First-principles data

At the DFT (r2SCAN) level, a substitutional In impurity at the Al site (site 2 of 3) in Sr2AuAg3Al4 (space group C222) (1 in 12) shows a lattice constant a of 6.323 Å, a lattice constant b of 6.343 Å, a lattice constant c of 11.02 Å, a mean distance from the doped site to its 4 nearest neighbours of 2.796 Å and a change in volume per atom of 1.241 %.
According to rev-vdW-DF2, a substitutional Ru impurity at the Rh site in V5RhSi2 (space group P-4m2) (1 in 4) has a density of states within about 0.4 eV of the Fermi level of 0.664 states/eV per atom.
According to DFT-PBEsol, BaEu2NiO5 (1 0 0) (space group Immm) (5.7 Å film) has a density of states within about 0.2 eV of the Fermi level of 1.560 states/eV per atom, a spin polarisation near the Fermi level of 99.99 % and a largest spin moment on one atom of 6.334 μB.
At the DFT (LDA) level, a substitutional Au impurity at the Si site in eta-Fe5Si3 (1 in 12) shows a density of states within about 0.4 eV of the Fermi level of 0.898 states/eV per atom, a spin polarisation near the Fermi level of -48.63 %, a net spin moment of the cell of 34.8 μB and a largest spin moment on one atom of 2.468 μB.
According to PBEsol+DMFT, a substitutional Cd impurity at the Mg site (site 2 of 5) in Mg15Mn (space group P-6m2) (1 in 30) has a largest lasting moment of a d shell in the paramagnet of 3.325 μB and a largest instantaneous moment of a d shell of 3.439 μB.
According to hybrid DFT (HSE06), a substitutional Ga impurity at the Ge site (site 2 of 2) in SnGe3O8 (space group C2) (1 in 6) has a theoretical widest gap near the Fermi level of 3.667 eV, a theoretical gap between filled and empty levels of 0.426 eV, a net spin moment of the cell of 1 μB and a largest spin moment on one atom of 0.268 μB.
According to DFT (LDA), magnesium orthovanadate (0001) (space group R-3m) (4.6 Å film) (remark: doubtful: it includes the strain energy of another functional's geometry) has a surface energy of 2.20 J/m².
According to TM, a substitutional Pt impurity at the Nb site in strontium aluminum niobate (space group Fm-3m) (1 in 4) has a net spin moment of the cell of 0.999 μB and a largest spin moment on one atom of 0.353 μB.
At the DFT-PBEsol level, MnAu3 (1 0 0) (space group I4/mmm) (8.0 Å film) shows a surface energy of 1.40 J/m².
At the PET-OMat-S (machine-learned potential) level, Cr4AgZnTe4Se4 (space group Imm2) shows a shear modulus (Hill average) of 19.09 GPa, a Young's modulus (Hill average) of 51.62 GPa, a highest zone-centre vibration of the computed cell of 255.6 cm⁻¹, an energy of mixing from Cr4AgZnTe8 and Cr4AgZnSe8 in the F-43m structure of 17.81 meV/atom, a Poisson's ratio (Hill average) of 0.352 and a longitudinal speed of sound in a polycrystal of 3.754 km/s.
According to DFT (r2SCAN), a neutral vacant P site (site 1 of 4) in Ga4BNP4 (space group Cm) (30-atom cell) has a mean outward shift of the defect site's first shell of neighbours of -0.108 Å and a largest shift of a host atom of 0.450 Å.
At the DFT (LDA) level, CaZnGe (space group P-6m2) (remark: doubtful: it includes the strain energy of another functional's geometry) shows a formation energy of -0.55 eV per atom.
At the hybrid DFT (HSE06) level, a substitutional As impurity at the S site in MgAg2TiS4 (space group I-4) (1 in 16) shows a lattice constant a of 5.782 Å, a lattice constant c of 11.07 Å, a mean distance from the doped site to its 4 nearest neighbours of 2.559 Å and a change in volume per atom of 0.858 %.
At the DFT (r2SCAN) level, RbNaPb2SbAs (space group Cm) shows a volume of 34.4 Å³ per atom.
According to SevenNet-l3i5 (machine-learned potential), KSrBr3 (1 0 0) (space group Cmcm) (8.8 Å film) has a surface energy of 0.24 J/m².
According to HLE17, N substituting for O in Ba2TiSnO6 (space group Fm-3m) (1 in 24) has a net spin moment of the cell of 1 μB and a largest spin moment on one atom of 0.687 μB.
According to DFT-PBEsol, Ga substituting for Al in ScAl2Si (space group P4/mmm) (1 in 16) has a substitution energy of -0.13 eV.
At the r2SCAN+rVV10 level, MgIn2ZnSn2 (space group Ibam) shows a density of states within about 0.4 eV of the Fermi level of 0.346 states/eV per atom.
According to PET-OMat-S (machine-learned potential), neutral W on the Si site (site 1 of 2) in WTi2Si2C5 (space group R3m) (40-atom cell, from the pure elements) has a formation energy of 1.29 eV.
According to hybrid DFT (HSE06), IrPtNi2Al4 (1 0 0) (space group I4mm) (6.1 Å film) has a work function of 4.96 eV.
At the optB86b-vdW level, SrPb2B3P3O15 (space group C2) (remark: doubtful: it includes the strain energy of another functional's geometry) shows an energy of mixing from PbBPO5 and SrBPO5 in the P3221 structure of -0.127 meV/atom.
According to DFT (r2SCAN), Ca2LaZn3 (space group P4/mmm) has a volume of 25.1 Å³ per atom.
At the DFT-PBEsol level, a neutral S interstitial in ZrSnS2Se2 (space group Cm) (24-atom cell, from the pure elements) shows a formation energy of -0.05 eV.
At the r2SCAN+D3(BJ) level, HfZr2CN2 (1 1 0) (space group I4/mmm) (4.6 Å film) shows a surface energy of 2.09 J/m².